Calculated properties

crystal  space group  functional  shear modulus [GPa]  Young's modulus [GPa]
ZnBeGe2N4  Pc  DFT-r2SCAN  126  310
ZnBeS2  Pca21  DFT-r2SCAN  50  125